DFT results

silicon carbodiimide nitride (Aea2), Co_{i} defect
functional: r2SCAN with HSE06 band edges
remark: a lower state may be missing
ZPL (h⁺ capture at q = 0): 3.09 eV
E_rel (h⁺ capture at q = 0): 2.05 eV
emission linewidth at 300 K for hole capture by the 0 charge state: 0.91 eV

ordered AlSb0.125As0.875 (F-43m), Zr_{Al} defect, site 16e of an ordered alloy, 4 As neighbours, ⟨d⟩ = 2.48 Å
functional: DD-RSH-CAM
remark: this method missed its lab check on levels
ZPL (h⁺ capture at q = 0): 1.16 eV
E_rel (h⁺ capture at q = 0): 0.12 eV
mean phonon energy ħω for hole capture at q = 0: 38 meV
lower-bound Huang-Rhys factor for capture of a hole by the defect with charge 0: 3.1
classical NMP hole-capture barrier (initial charge state 0): 2.32 eV
photoluminescence peak energy for radiative recombination of a valence-band hole with the defect in charge state 0: 1.05 eV